Relaxed structures from a DFT study of the etch step *ZnF2 + *O + HF(g) + HF(g) → *ZnF2-F + *O-H + HF(g), where F is shared with Zn and Zn (HF splitting its H-F bond over ZnF2 and O, with a second HF as the proton's relay) on fluorinated wurtzite ZnO(0001), with 5.6 bridging F per nm²

They can include metastable forms, forms that only their symmetry keeps from distorting, and reference structures, such as a clean host or a free molecule. Many lattices were held, and may come from another functional. Learned potentials proposed many of the starting structures, and made any amorphous part.

A slab (8 F, 8 H, 48 O and 48 Zn atoms), relaxed in r2SCAN+rVV10 with the first 54 atoms held:
112
Lattice="11.174 0 0 -5.587 9.677 0 0 0 27.5" pbc="T T F"
H 0.863 1.576 6
H 6.45 1.576 6
H 0.863 4.802 6
H 6.45 4.801 6
H 0.863 8.027 6
H 6.45 8.027 6
O 0.86 1.577 6.964
O 6.447 1.577 6.964
O 3.672 3.197 6.997
O 9.259 3.197 6.997
O 0.86 4.803 6.964
O 6.447 4.803 6.964
O -1.915 6.423 6.997
O 3.672 6.423 6.997
O 0.86 8.028 6.964
O 6.447 8.029 6.964
O -1.915 9.648 6.997
O 3.672 9.649 6.997
Zn 4.475 1.585 7.592
Zn 10.062 1.585 7.592
Zn 1.898 3.19 7.625
Zn 7.486 3.19 7.625
Zn -1.112 4.81 7.592
Zn 4.475 4.81 7.592
Zn -3.689 6.416 7.625
Zn 1.899 6.416 7.625
Zn -1.112 8.036 7.592
Zn 4.475 8.036 7.592
Zn -3.689 9.642 7.625
Zn 1.898 9.642 7.625
O 4.606 1.587 9.586
O 10.193 1.587 9.586
O 1.751 3.179 9.559
O 7.339 3.179 9.559
O -0.981 4.812 9.586
O 4.606 4.812 9.586
O 1.752 6.405 9.559
O 7.339 6.405 9.559
O -0.981 8.038 9.586
O 4.606 8.038 9.586
O -3.836 9.63 9.559
O 1.751 9.63 9.559
Zn 3.638 3.2 10.166
Zn 9.225 3.2 10.166
Zn -1.949 6.425 10.166
Zn 3.638 6.425 10.166
Zn -1.949 9.651 10.166
Zn 3.638 9.651 10.166
Zn 0.864 1.565 10.272
Zn 6.451 1.565 10.272
Zn 0.864 4.791 10.272
Zn 6.451 4.79 10.272
Zn 0.864 8.016 10.272
Zn 6.451 8.016 10.272
O 3.59 3.208 12.146
O 9.173 3.172 12.136
O -1.984 6.365 12.143
O 3.602 6.428 12.136
O -1.969 9.607 12.138
O 3.57 9.66 12.127
O 0.926 1.587 12.224
O 6.449 1.568 12.22
O 6.461 4.809 12.208
O 6.44 8.048 12.217
O 0.873 8.053 12.235
O 0.837 4.804 12.27
Zn 10.171 1.554 12.588
Zn 4.548 1.577 12.709
Zn 4.575 4.814 12.739
Zn -1.036 7.978 12.741
Zn 4.536 8.055 12.729
Zn -1.079 4.765 12.823
Zn 7.351 3.189 12.931
Zn 1.784 6.437 12.898
Zn 7.359 6.425 12.917
Zn -3.781 9.625 12.917
Zn 1.794 3.211 12.966
Zn 1.777 9.663 12.984
O 4.445 1.557 14.643
O -0.819 1.727 14.558
H -0.916 2.707 14.607
O 4.509 4.882 14.673
O -1.07 7.858 14.683
O 4.452 8.236 14.652
O -1.095 4.511 14.798
O 7.163 3.208 14.862
O 1.818 6.497 14.899
O 7.337 6.512 14.853
O -3.723 9.609 14.912
O 7.397 0.042 14.973
O 1.791 3.257 15.015
Zn 3.743 3.236 15.339
Zn 3.728 6.545 15.279
Zn -1.824 9.54 15.283
Zn 0.745 4.912 15.442
Zn 9.285 0.201 15.49
Zn -1.965 6.288 15.514
Zn 0.712 8.056 15.527
Zn 6.25 8.062 15.494
Zn 0.936 1.516 15.551
Zn 6.21 1.594 15.567
Zn 6.275 4.932 15.654
Zn 8.752 3.499 15.878
F 11.005 0.014 16.615
F 5.27 6.548 16.646
F -0.273 9.565 16.636
F 5.236 3.156 16.696
F -0.181 6.266 16.653
F 9.037 1.887 16.943
F 8.138 5.046 16.885
F 0.12 2.588 17.243
H -0.796 2.192 17.288

A slab (8 F, 8 H, 48 O and 48 Zn atoms), relaxed in r2SCAN+rVV10 with the first 54 atoms held:
112
Lattice="11.174 0 0 -5.587 9.677 0 0 0 27.5" pbc="T T F"
H 0.863 1.576 6
H 6.45 1.576 6
H 0.863 4.802 6
H 6.45 4.801 6
H 0.863 8.027 6
H 6.45 8.027 6
O 0.86 1.577 6.964
O 6.447 1.577 6.964
O 3.672 3.197 6.997
O 9.259 3.197 6.997
O 0.86 4.803 6.964
O 6.447 4.803 6.964
O -1.915 6.423 6.997
O 3.672 6.423 6.997
O 0.86 8.028 6.964
O 6.447 8.029 6.964
O -1.915 9.648 6.997
O 3.672 9.649 6.997
Zn 4.475 1.585 7.592
Zn 10.062 1.585 7.592
Zn 1.898 3.19 7.625
Zn 7.486 3.19 7.625
Zn -1.112 4.81 7.592
Zn 4.475 4.81 7.592
Zn -3.689 6.416 7.625
Zn 1.899 6.416 7.625
Zn -1.112 8.036 7.592
Zn 4.475 8.036 7.592
Zn -3.689 9.642 7.625
Zn 1.898 9.642 7.625
O 4.606 1.587 9.586
O 10.193 1.587 9.586
O 1.751 3.179 9.559
O 7.339 3.179 9.559
O -0.981 4.812 9.586
O 4.606 4.812 9.586
O 1.752 6.405 9.559
O 7.339 6.405 9.559
O -0.981 8.038 9.586
O 4.606 8.038 9.586
O -3.836 9.63 9.559
O 1.751 9.63 9.559
Zn 3.638 3.2 10.166
Zn 9.225 3.2 10.166
Zn -1.949 6.425 10.166
Zn 3.638 6.425 10.166
Zn -1.949 9.651 10.166
Zn 3.638 9.651 10.166
Zn 0.864 1.565 10.272
Zn 6.451 1.565 10.272
Zn 0.864 4.791 10.272
Zn 6.451 4.79 10.272
Zn 0.864 8.016 10.272
Zn 6.451 8.016 10.272
O 9.154 3.23 12.111
O -1.976 6.408 12.109
O 3.621 6.418 12.141
O -1.986 9.624 12.146
O 3.589 9.663 12.146
O 6.461 1.548 12.224
O 3.586 3.198 12.151
O 0.9 4.786 12.239
O 6.461 4.788 12.208
O 0.894 8.021 12.236
O 6.471 8.043 12.222
O 0.861 1.57 12.269
Zn 10.104 1.623 12.612
Zn 4.557 1.579 12.707
Zn -1.024 4.813 12.733
Zn -1.023 7.996 12.732
Zn 4.564 8.041 12.698
Zn 4.579 4.799 12.757
Zn 7.35 3.178 12.945
Zn 1.806 6.408 12.938
Zn 7.387 6.395 12.891
Zn -3.788 9.631 12.95
Zn 1.79 3.184 12.987
Zn 1.777 9.632 12.977
O 4.478 1.562 14.643
O 9.964 1.864 14.617
O -0.982 4.793 14.647
O 4.563 8.143 14.638
O 4.6 4.825 14.695
O -1.007 7.907 14.665
H -0.316 2.202 14.783
O 7.4 6.434 14.823
O 7.289 3.116 14.888
O 1.898 6.418 14.936
O 1.774 3.135 15.02
O -3.685 9.539 14.988
O 1.862 9.648 14.977
Zn 9.348 0.076 15.341
Zn 3.801 6.47 15.31
Zn -1.748 9.546 15.291
Zn 3.755 3.225 15.356
Zn 6.342 7.949 15.438
Zn 0.749 4.878 15.542
Zn -1.905 6.332 15.489
Zn 6.255 1.571 15.567
Zn 9.074 3.486 15.564
Zn 0.761 7.999 15.567
Zn 6.401 4.818 15.695
Zn 1.29 1.401 15.954
F 10.888 0.288 16.592
F -0.207 9.629 16.647
F 5.285 3.146 16.694
F -0.11 6.44 16.684
F 5.367 6.543 16.651
F 8.251 4.883 16.762
F -0.336 3.492 16.93
H 0.518 2.879 17.487
F 1.398 2.253 17.718

A slab (8 F, 8 H, 48 O and 48 Zn atoms), relaxed in r2SCAN+rVV10 with the first 54 atoms held:
112
Lattice="11.174 0 0 -5.587 9.677 0 0 0 27.5" pbc="T T F"
H 0.863 1.576 6
H 6.45 1.576 6
H 0.863 4.802 6
H 6.45 4.801 6
H 0.863 8.027 6
H 6.45 8.027 6
O 0.86 1.577 6.964
O 6.447 1.577 6.964
O 3.672 3.197 6.997
O 9.259 3.197 6.997
O 0.86 4.803 6.964
O 6.447 4.803 6.964
O -1.915 6.423 6.997
O 3.672 6.423 6.997
O 0.86 8.028 6.964
O 6.447 8.029 6.964
O -1.915 9.648 6.997
O 3.672 9.649 6.997
Zn 4.475 1.585 7.592
Zn 10.062 1.585 7.592
Zn 1.898 3.19 7.625
Zn 7.486 3.19 7.625
Zn -1.112 4.81 7.592
Zn 4.475 4.81 7.592
Zn -3.689 6.416 7.625
Zn 1.899 6.416 7.625
Zn -1.112 8.036 7.592
Zn 4.475 8.036 7.592
Zn -3.689 9.642 7.625
Zn 1.898 9.642 7.625
O 4.606 1.587 9.586
O 10.193 1.587 9.586
O 1.751 3.179 9.559
O 7.339 3.179 9.559
O -0.981 4.812 9.586
O 4.606 4.812 9.586
O 1.752 6.405 9.559
O 7.339 6.405 9.559
O -0.981 8.038 9.586
O 4.606 8.038 9.586
O -3.836 9.63 9.559
O 1.751 9.63 9.559
Zn 3.638 3.2 10.166
Zn 9.225 3.2 10.166
Zn -1.949 6.425 10.166
Zn 3.638 6.425 10.166
Zn -1.949 9.651 10.166
Zn 3.638 9.651 10.166
Zn 0.864 1.565 10.272
Zn 6.451 1.565 10.272
Zn 0.864 4.791 10.272
Zn 6.451 4.79 10.272
Zn 0.864 8.016 10.272
Zn 6.451 8.016 10.272
O 3.591 3.189 12.144
O 9.167 3.249 12.12
O -1.958 6.387 12.12
O -1.986 9.618 12.146
O 6.445 1.516 12.212
O 0.918 4.805 12.229
O 6.417 4.802 12.203
O 3.641 6.423 12.155
O 0.896 8.031 12.235
O 6.481 8.021 12.232
O 3.6 9.653 12.153
O 0.858 1.546 12.25
Zn 10.107 1.619 12.594
Zn 4.545 1.575 12.733
Zn -1.02 7.996 12.736
Zn 4.579 8.041 12.731
Zn 7.311 3.172 12.837
Zn -0.98 4.819 12.767
Zn 4.544 4.782 12.819
Zn 1.821 6.427 12.932
Zn 7.4 6.371 12.887
Zn 1.788 3.173 12.951
Zn -3.785 9.621 12.953
Zn 1.79 9.629 12.995
O 10.002 1.896 14.597
O 4.469 1.55 14.667
H -0.276 2.26 14.735
O -0.875 4.754 14.707
O -1.001 7.897 14.666
O 4.617 8.168 14.693
O 7.214 3.116 14.765
O 4.512 4.774 14.765
O 7.454 6.335 14.829
O 1.667 3.116 14.92
O 1.929 6.503 14.922
O 7.507 0.007 14.99
O -3.688 9.49 14.985
Zn 8.981 3.496 15.303
Zn 3.824 6.484 15.343
Zn -1.75 9.531 15.313
Zn 9.419 0.12 15.367
Zn 6.421 7.872 15.399
Zn 3.716 3.15 15.502
Zn -1.844 6.299 15.524
Zn 6.267 1.56 15.555
Zn 0.893 4.927 15.558
Zn 0.774 8.031 15.574
Zn 6.374 4.766 15.702
Zn 1.344 1.424 15.919
F 5.434 6.519 16.649
F -0.172 9.593 16.643
F -0.261 0.573 16.67
F 5.447 3.139 16.711
F 8.349 4.735 16.728
F -0.119 6.453 16.689
F 2.656 2.211 17.181
F 1.74 4.393 17.434
H 2.119 3.467 17.456

A slab (8 F, 8 H, 48 O and 48 Zn atoms), relaxed in r2SCAN+rVV10 with the first 54 atoms held:
112
Lattice="11.174 0 0 -5.587 9.677 0 0 0 27.5" pbc="T T F"
H 0.863 1.576 6
H 6.45 1.576 6
H 0.863 4.802 6
H 6.45 4.801 6
H 0.863 8.027 6
H 6.45 8.027 6
O 0.86 1.577 6.964
O 6.447 1.577 6.964
O 3.672 3.197 6.997
O 9.259 3.197 6.997
O 0.86 4.803 6.964
O 6.447 4.803 6.964
O -1.915 6.423 6.997
O 3.672 6.423 6.997
O 0.86 8.028 6.964
O 6.447 8.029 6.964
O -1.915 9.648 6.997
O 3.672 9.649 6.997
Zn 4.475 1.585 7.592
Zn 10.062 1.585 7.592
Zn 1.898 3.19 7.625
Zn 7.486 3.19 7.625
Zn -1.112 4.81 7.592
Zn 4.475 4.81 7.592
Zn -3.689 6.416 7.625
Zn 1.899 6.416 7.625
Zn -1.112 8.036 7.592
Zn 4.475 8.036 7.592
Zn -3.689 9.642 7.625
Zn 1.898 9.642 7.625
O 4.606 1.587 9.586
O 10.193 1.587 9.586
O 1.751 3.179 9.559
O 7.339 3.179 9.559
O -0.981 4.812 9.586
O 4.606 4.812 9.586
O 1.752 6.405 9.559
O 7.339 6.405 9.559
O -0.981 8.038 9.586
O 4.606 8.038 9.586
O -3.836 9.63 9.559
O 1.751 9.63 9.559
Zn 3.638 3.2 10.166
Zn 9.225 3.2 10.166
Zn -1.949 6.425 10.166
Zn 3.638 6.425 10.166
Zn -1.949 9.651 10.166
Zn 3.638 9.651 10.166
Zn 0.864 1.565 10.272
Zn 6.451 1.565 10.272
Zn 0.864 4.791 10.272
Zn 6.451 4.79 10.272
Zn 0.864 8.016 10.272
Zn 6.451 8.016 10.272
O 3.588 3.194 12.124
O -1.981 6.379 12.142
O 3.624 6.454 12.131
O -1.99 9.624 12.127
O 0.883 1.58 12.248
O 6.446 1.579 12.214
O 9.188 3.159 12.151
O 0.888 4.83 12.24
O 6.474 4.802 12.22
O 0.873 8.041 12.217
O 6.489 8.006 12.233
O 3.609 9.653 12.152
Zn 4.542 1.573 12.7
Zn -1.027 4.769 12.732
Zn 4.56 4.812 12.676
Zn -1.033 8.009 12.705
Zn 10.158 1.57 12.799
Zn 4.59 8.055 12.76
Zn 1.789 3.206 12.928
Zn 7.356 3.181 12.925
Zn 1.816 6.458 12.908
Zn -3.795 9.626 12.934
Zn 1.777 9.656 12.918
Zn 7.386 6.393 12.96
O 4.456 1.558 14.627
O 4.507 4.803 14.596
O -1.066 7.96 14.639
O -1.002 4.673 14.69
O 4.63 8.094 14.705
O 10.191 1.542 14.769
O 7.322 0 14.891
O 7.313 3.163 14.902
O 1.782 3.273 14.944
O 1.88 6.527 14.906
O -3.776 9.613 14.926
O 7.443 6.334 14.965
Zn 9.188 3.12 15.349
Zn 3.702 3.201 15.313
Zn -1.822 6.32 15.339
Zn 3.785 6.453 15.326
Zn -1.872 9.587 15.322
Zn 3.616 9.634 15.349
Zn 0.808 4.939 15.392
Zn 0.86 1.554 15.479
Zn 6.223 1.571 15.544
Zn 0.702 8.065 15.541
Zn 6.253 4.747 15.564
Zn 6.402 7.91 15.589
F 5.27 3.143 16.639
F -0.17 6.345 16.61
F -0.29 9.605 16.635
F 5.308 6.237 16.653
F 0.486 2.222 17.291
F -1.61 3.11 17.28
F -5.067 8.898 17.285
F 3.878 9.359 17.277
H -0.575 2.651 17.374
H 5.002 9.117 17.385

A slab (8 F, 8 H, 48 O and 48 Zn atoms), relaxed in r2SCAN+rVV10 with the first 54 atoms held:
112
Lattice="11.174 0 0 -5.587 9.677 0 0 0 27.5" pbc="T T F"
H 0.863 1.576 6
H 6.45 1.576 6
H 0.863 4.802 6
H 6.45 4.801 6
H 0.863 8.027 6
H 6.45 8.027 6
O 0.86 1.577 6.964
O 6.447 1.577 6.964
O 3.672 3.197 6.997
O 9.259 3.197 6.997
O 0.86 4.803 6.964
O 6.447 4.803 6.964
O -1.915 6.423 6.997
O 3.672 6.423 6.997
O 0.86 8.028 6.964
O 6.447 8.029 6.964
O -1.915 9.648 6.997
O 3.672 9.649 6.997
Zn 4.475 1.585 7.592
Zn 10.062 1.585 7.592
Zn 1.898 3.19 7.625
Zn 7.486 3.19 7.625
Zn -1.112 4.81 7.592
Zn 4.475 4.81 7.592
Zn -3.689 6.416 7.625
Zn 1.899 6.416 7.625
Zn -1.112 8.036 7.592
Zn 4.475 8.036 7.592
Zn -3.689 9.642 7.625
Zn 1.898 9.642 7.625
O 4.606 1.587 9.586
O 10.193 1.587 9.586
O 1.751 3.179 9.559
O 7.339 3.179 9.559
O -0.981 4.812 9.586
O 4.606 4.812 9.586
O 1.752 6.405 9.559
O 7.339 6.405 9.559
O -0.981 8.038 9.586
O 4.606 8.038 9.586
O -3.836 9.63 9.559
O 1.751 9.63 9.559
Zn 3.638 3.2 10.166
Zn 9.225 3.2 10.166
Zn -1.949 6.425 10.166
Zn 3.638 6.425 10.166
Zn -1.949 9.651 10.166
Zn 3.638 9.651 10.166
Zn 0.864 1.565 10.272
Zn 6.451 1.565 10.272
Zn 0.864 4.791 10.272
Zn 6.451 4.79 10.272
Zn 0.864 8.016 10.272
Zn 6.451 8.016 10.272
O 3.593 3.198 12.138
O 9.173 3.206 12.14
O -1.987 6.399 12.128
O 3.608 6.434 12.135
O -1.987 9.622 12.13
O 9.19 0.007 12.154
O 6.451 1.535 12.215
O 0.904 4.805 12.234
O 6.455 4.817 12.21
O 0.887 8.03 12.236
O 6.471 8.017 12.222
O 0.866 1.573 12.255
Zn 4.548 1.573 12.697
Zn -1.009 4.809 12.718
Zn 4.56 4.815 12.724
Zn -1.027 8.004 12.723
Zn 4.564 8.055 12.701
Zn 10.133 1.619 12.771
Zn 7.32 3.179 12.87
Zn 1.804 6.427 12.943
Zn -3.792 9.621 12.916
Zn 1.79 3.189 12.953
Zn 7.383 6.406 12.952
Zn 1.792 9.633 12.974
O 4.477 1.552 14.626
O 4.546 8.105 14.637
O -0.957 4.765 14.659
O 4.548 4.817 14.66
O -1.062 7.947 14.654
O 10.11 1.731 14.753
O 7.246 3.133 14.824
O 7.397 6.404 14.922
O 1.862 6.453 14.946
O -3.765 9.586 14.92
O 1.794 3.161 14.974
O 1.822 9.638 14.981
Zn 9.102 3.316 15.239
Zn 9.323 0.038 15.347
Zn 3.732 3.197 15.322
Zn 3.773 6.458 15.306
Zn -1.856 9.581 15.297
Zn 0.768 1.508 15.438
Zn -1.879 6.326 15.434
Zn 6.239 1.549 15.531
Zn 0.803 4.871 15.514
Zn 6.311 7.995 15.523
Zn 6.332 4.788 15.627
Zn 0.697 8.022 15.566
F 10.953 0.074 16.64
F -0.28 9.627 16.642
F 5.306 3.167 16.66
F -0.201 6.436 16.677
F 5.342 6.476 16.656
F 8.443 4.614 16.819
F 0.404 3.63 17.224
H -0.303 3.917 17.903
H -2.039 4.454 17.901
F -1.352 4.238 18.639

A slab (7 F, 7 H, 48 O and 48 Zn atoms), relaxed in r2SCAN+rVV10 with the first 54 atoms held:
110
Lattice="11.174 0 0 -5.587 9.677 0 0 0 27.5" pbc="T T F"
H 0.863 1.576 6
H 6.45 1.576 6
H 0.863 4.802 6
H 6.45 4.801 6
H 0.863 8.027 6
H 6.45 8.027 6
O 0.86 1.577 6.964
O 6.447 1.577 6.964
O 3.672 3.197 6.997
O 9.259 3.197 6.997
O 0.86 4.803 6.964
O 6.447 4.803 6.964
O -1.915 6.423 6.997
O 3.672 6.423 6.997
O 0.86 8.028 6.964
O 6.447 8.029 6.964
O -1.915 9.648 6.997
O 3.672 9.649 6.997
Zn 4.475 1.585 7.592
Zn 10.062 1.585 7.592
Zn 1.898 3.19 7.625
Zn 7.486 3.19 7.625
Zn -1.112 4.81 7.592
Zn 4.475 4.81 7.592
Zn -3.689 6.416 7.625
Zn 1.899 6.416 7.625
Zn -1.112 8.036 7.592
Zn 4.475 8.036 7.592
Zn -3.689 9.642 7.625
Zn 1.898 9.642 7.625
O 4.606 1.587 9.586
O 10.193 1.587 9.586
O 1.751 3.179 9.559
O 7.339 3.179 9.559
O -0.981 4.812 9.586
O 4.606 4.812 9.586
O 1.752 6.405 9.559
O 7.339 6.405 9.559
O -0.981 8.038 9.586
O 4.606 8.038 9.586
O -3.836 9.63 9.559
O 1.751 9.63 9.559
Zn 3.638 3.2 10.166
Zn 9.225 3.2 10.166
Zn -1.949 6.425 10.166
Zn 3.638 6.425 10.166
Zn -1.949 9.651 10.166
Zn 3.638 9.651 10.166
Zn 0.864 1.565 10.272
Zn 6.451 1.565 10.272
Zn 0.864 4.791 10.272
Zn 6.451 4.79 10.272
Zn 0.864 8.016 10.272
Zn 6.451 8.016 10.272
O 3.611 3.188 12.115
O -1.993 6.427 12.138
O 3.589 6.383 12.141
O -2.022 9.65 12.129
O 3.608 9.644 12.142
O 0.911 1.566 12.241
O 6.472 1.578 12.222
O 9.224 3.16 12.156
O 6.468 4.767 12.234
O 0.87 4.855 12.216
O 0.863 8.047 12.235
O 6.469 7.997 12.224
Zn 4.555 1.568 12.713
Zn -1.034 4.814 12.702
Zn 4.558 8.006 12.678
Zn -1.051 8.057 12.735
Zn 10.189 1.545 12.767
Zn 1.789 3.22 12.811
Zn 4.562 4.777 12.758
Zn 7.368 6.381 12.933
Zn 1.786 9.651 12.935
Zn 7.398 3.167 12.951
Zn 1.786 6.456 12.957
Zn -3.811 9.603 12.989
O 4.555 1.568 14.627
O -1.071 4.831 14.647
O 4.512 7.966 14.607
O 10.269 1.482 14.724
O 4.521 4.719 14.694
O -1.121 8.102 14.67
O 1.893 3.635 14.77
O 7.408 0.003 14.931
O 7.49 3.138 14.945
O 7.377 6.286 14.933
O 1.799 6.581 14.974
O -3.857 9.421 14.963
H 1.317 3.041 15.279
Zn -1.751 3.132 15.251
Zn 3.707 6.352 15.313
Zn -1.914 6.467 15.298
Zn 3.701 9.57 15.301
Zn 3.63 0.06 15.458
Zn 6.314 1.582 15.539
Zn 3.738 3.095 15.506
Zn 6.308 4.7 15.547
Zn 6.251 7.839 15.513
Zn 0.648 8.152 15.549
Zn 0.636 5.093 15.559
Zn 0.674 1.153 15.957
F 0.006 3.162 16.526
F 2.521 1.723 16.563
F 5.462 3.159 16.697
F 5.305 6.378 16.658
F -0.346 6.479 16.69
F -0.23 9.669 16.678
F 5.127 9.457 16.816

A slab (7 F, 7 H, 48 O and 48 Zn atoms), relaxed in r2SCAN+rVV10 with the first 54 atoms held:
110
Lattice="11.174 0 0 -5.587 9.677 0 0 0 27.5" pbc="T T F"
H 0.863 1.576 6
H 6.45 1.576 6
H 0.863 4.802 6
H 6.45 4.801 6
H 0.863 8.027 6
H 6.45 8.027 6
O 0.86 1.577 6.964
O 6.447 1.577 6.964
O 3.672 3.197 6.997
O 9.259 3.197 6.997
O 0.86 4.803 6.964
O 6.447 4.803 6.964
O -1.915 6.423 6.997
O 3.672 6.423 6.997
O 0.86 8.028 6.964
O 6.447 8.029 6.964
O -1.915 9.648 6.997
O 3.672 9.649 6.997
Zn 4.475 1.585 7.592
Zn 10.062 1.585 7.592
Zn 1.898 3.19 7.625
Zn 7.486 3.19 7.625
Zn -1.112 4.81 7.592
Zn 4.475 4.81 7.592
Zn -3.689 6.416 7.625
Zn 1.899 6.416 7.625
Zn -1.112 8.036 7.592
Zn 4.475 8.036 7.592
Zn -3.689 9.642 7.625
Zn 1.898 9.642 7.625
O 4.606 1.587 9.586
O 10.193 1.587 9.586
O 1.751 3.179 9.559
O 7.339 3.179 9.559
O -0.981 4.812 9.586
O 4.606 4.812 9.586
O 1.752 6.405 9.559
O 7.339 6.405 9.559
O -0.981 8.038 9.586
O 4.606 8.038 9.586
O -3.836 9.63 9.559
O 1.751 9.63 9.559
Zn 3.638 3.2 10.166
Zn 9.225 3.2 10.166
Zn -1.949 6.425 10.166
Zn 3.638 6.425 10.166
Zn -1.949 9.651 10.166
Zn 3.638 9.651 10.166
Zn 0.864 1.565 10.272
Zn 6.451 1.565 10.272
Zn 0.864 4.791 10.272
Zn 6.451 4.79 10.272
Zn 0.864 8.016 10.272
Zn 6.451 8.016 10.272
O 9.158 3.245 12.113
O -1.957 6.425 12.124
O -1.989 9.615 12.138
O 3.605 9.657 12.149
O 6.457 1.521 12.201
O 3.577 3.181 12.15
O 0.924 4.795 12.241
O 6.409 4.798 12.203
O 3.649 6.419 12.152
O 0.86 8.041 12.244
O 6.477 8.02 12.223
O 0.864 1.57 12.263
Zn 10.11 1.624 12.594
Zn 4.551 1.562 12.72
Zn -0.998 4.83 12.709
Zn 4.581 8.046 12.724
Zn 7.304 3.172 12.844
Zn 4.539 4.767 12.825
Zn -1.046 8.025 12.832
Zn 1.821 6.448 12.884
Zn 7.395 6.371 12.876
Zn 1.799 3.172 13.002
Zn -3.783 9.622 12.95
Zn 1.79 9.632 12.981
O 4.545 1.529 14.631
O 10.006 1.906 14.598
O -0.913 4.787 14.64
H -0.273 2.262 14.747
O 4.614 8.162 14.685
O 7.223 3.123 14.775
O 4.473 4.735 14.771
O 7.43 6.301 14.816
O -1.058 7.957 14.78
O 1.934 6.536 14.878
O -3.732 9.484 14.938
O 7.53 0.001 14.963
O 1.669 3.162 15.045
Zn 8.988 3.514 15.295
Zn 3.833 6.472 15.303
Zn 9.426 0.117 15.362
Zn 0.871 4.965 15.388
Zn 6.429 7.861 15.361
Zn 6.304 1.539 15.544
Zn -1.862 6.308 15.528
Zn -1.795 9.634 15.499
Zn 3.753 3.071 15.554
Zn 0.772 8.048 15.574
Zn 6.352 4.756 15.687
Zn 1.299 1.399 15.939
F 5.428 6.501 16.631
F -0.308 0.599 16.701
F 5.47 3.153 16.731
F -2.741 4.776 16.73
F -0.005 6.323 16.674
F -0.058 9.599 16.688
F 2.995 1.535 16.866

A slab (8 F, 8 H, 48 O and 48 Zn atoms), relaxed in r2SCAN+rVV10 with the first 54 atoms held:
112
Lattice="11.174 0 0 -5.587 9.677 0 0 0 27.5" pbc="T T F"
H 0.863 1.576 6
H 6.45 1.576 6
H 0.863 4.802 6
H 6.45 4.801 6
H 0.863 8.027 6
H 6.45 8.027 6
O 0.86 1.577 6.964
O 6.447 1.577 6.964
O 3.672 3.197 6.997
O 9.259 3.197 6.997
O 0.86 4.803 6.964
O 6.447 4.803 6.964
O -1.915 6.423 6.997
O 3.672 6.423 6.997
O 0.86 8.028 6.964
O 6.447 8.029 6.964
O -1.915 9.648 6.997
O 3.672 9.649 6.997
Zn 4.475 1.585 7.592
Zn 10.062 1.585 7.592
Zn 1.898 3.19 7.625
Zn 7.486 3.19 7.625
Zn -1.112 4.81 7.592
Zn 4.475 4.81 7.592
Zn -3.689 6.416 7.625
Zn 1.899 6.416 7.625
Zn -1.112 8.036 7.592
Zn 4.475 8.036 7.592
Zn -3.689 9.642 7.625
Zn 1.898 9.642 7.625
O 4.606 1.587 9.586
O 10.193 1.587 9.586
O 1.751 3.179 9.559
O 7.339 3.179 9.559
O -0.981 4.812 9.586
O 4.606 4.812 9.586
O 1.752 6.405 9.559
O 7.339 6.405 9.559
O -0.981 8.038 9.586
O 4.606 8.038 9.586
O -3.836 9.63 9.559
O 1.751 9.63 9.559
Zn 3.638 3.2 10.166
Zn 9.225 3.2 10.166
Zn -1.949 6.425 10.166
Zn 3.638 6.425 10.166
Zn -1.949 9.651 10.166
Zn 3.638 9.651 10.166
Zn 0.864 1.565 10.272
Zn 6.451 1.565 10.272
Zn 0.864 4.791 10.272
Zn 6.451 4.79 10.272
Zn 0.864 8.016 10.272
Zn 6.451 8.016 10.272
O 3.64 3.194 12.105
O -1.988 6.418 12.142
O 3.552 6.417 12.141
O -2.006 9.668 12.14
O 3.592 9.66 12.142
O 0.855 1.489 12.199
O 6.463 1.592 12.238
O 9.216 3.214 12.158
O 0.905 4.807 12.231
O 6.459 4.793 12.23
O 0.887 8.028 12.24
O 6.451 8.002 12.232
Zn 1.799 3.124 12.7
Zn 4.547 4.824 12.721
Zn 4.535 8.023 12.706
Zn -1.032 8.052 12.684
Zn 4.56 1.587 12.76
Zn 10.148 1.582 12.759
Zn -0.995 4.831 12.759
Zn 7.365 6.4 12.938
Zn 1.781 9.656 12.938
Zn 7.39 3.198 12.95
Zn 1.764 6.42 13.027
Zn -3.808 9.594 12.981
O 4.478 4.826 14.648
O 4.478 8.023 14.638
O -1.061 8.1 14.617
O 10.171 1.609 14.709
O 4.472 1.672 14.694
O 1.779 2.85 14.662
O -0.914 4.915 14.702
O 7.384 0.073 14.941
O 7.458 3.234 14.945
H 1.105 3.503 14.895
O 7.379 6.375 14.941
O -3.784 9.501 14.979
O 1.738 6.537 15.053
Zn -1.793 3.28 15.303
Zn -1.901 6.496 15.278
Zn 3.698 9.662 15.305
Zn 3.702 0.025 15.355
Zn 3.66 6.417 15.398
Zn 6.273 1.673 15.549
Zn 3.653 3.278 15.466
Zn 6.266 4.795 15.539
Zn 0.678 8.191 15.534
Zn 6.238 7.947 15.553
Zn 0.707 1.345 15.696
Zn 0.604 5.183 16.067
F 5.324 0.03 16.653
F 5.414 3.246 16.672
F -0.241 3.396 16.674
F 5.305 6.426 16.66
F 5.24 9.561 16.702
F 2.332 4.302 16.824
F -0.473 6.65 16.823
F 2.014 1.962 17.289
H 2.03 2.956 17.266
